Simulation summary

1. tetragonal Sr2CaInN (No. 123): DFT (PBEsol) C33 85.35 GPa, C44 35.38 GPa, Drude plasma energy ħω_p averaged over directions 2.783 eV, Drude ħω_p (ab-plane component) 2.602 eV, Drude plasma frequency for light polarized along c 3.114 eV, orientation-averaged ρλ product 19.97 10⁻¹⁶ Ω m²
2. tetragonal Hf4NiCu (No. 123): DFT (r2SCAN) ΔEf -0.22 eV atom⁻¹
3. tetragonal Ba2IrZnN (No. 123): hybrid DFT (HSE06) (remark: without LO-TO splitting) top zone-centre optical mode 794 1/cm
4. orthorhombic MgZnO2 (No. 59), pressurized to 12 GPa: DFT (PBEsol) wavenumber of the lowest-lying optical phonon at the Brillouin zone centre (negative if imaginary) 147.8 1/cm, lattice thermal conductivity (κxx + κyy + κzz)/3 at room temperature 20.06 W m⁻¹ K⁻¹, Tr(κL)/3 at room temperature with zero isotopic mass variance 20.54 W m⁻¹ K⁻¹
5. monoclinic Ba2CaSnSeS3 (No. 6): DFT (r2SCAN) cell volume per atom 29.3 Å³ per atom
6. tetragonal VRhZn (No. 129): DFT (PBEsol) (remark: doubtful: the average over energy may be far from the value at the Fermi level itself, and can even change the other way) D(E) averaged from about 0.2 eV below to about 0.2 eV above EF 0.663 states/eV per atom
7. orthorhombic InNbO4 (No. 63): r²SCAN+D3(BJ) calculated bandgap 3.93 eV
8. monoclinic Sn3HfO8 (No. 12): DFT (PBEsol) (remark: without LO-TO splitting) top zone-centre optical mode 745 1/cm
9. monoclinic Cd2HgZnSe4 (No. 8): Stillinger-Weber (force field) wavenumber of the lowest-lying optical phonon at the Brillouin zone centre (negative if imaginary) 60.27 1/cm
10. BaAgAuS2 (Cmme): optPBE-vdW cell volume per atom 23.9 Å³ per atom
11. trigonal TiCr5Se6 (No. 162): DFT (PBEsol) (remark: doubtful: the cell and its end members may not have kept one structure) E_mix (ref. TiSe and CrSe, both P63/mmc) 12.56 meV atom⁻¹
12. cubic Ba2CdH6 (No. 225): PET-OMAD-S+D3(BJ) (machine-learned potential) wavenumber of the lowest-lying optical phonon at the Brillouin zone centre (negative if imaginary) 104.4 1/cm
13. L12 Pd3Cu: EAM (force field) incompressibility 177 GPa
14. cubic Al2RuPd (No. 225), lattice fixed to that of Hf2RuPd: DFT (PBEsol) wavenumber of the lowest-lying optical phonon at the Brillouin zone centre (negative if imaginary) 83.95 1/cm
15. monoclinic Ag5In (No. 10): DFT (PBEsol) maximum zone-centre phonon frequency ω_max of the modelled cell 170.7 1/cm
16. rhombohedral NaScCuAgCl6 (No. 146): MACE-MPA-0 (machine-learned potential) polycrystalline shear modulus in the Voigt-Reuss-Hill approximation 9.50 GPa, Hill-averaged Young's modulus 25.29 GPa, C11 42.13 GPa, C12 19.56 GPa, C13 16.80 GPa, C33 35.01 GPa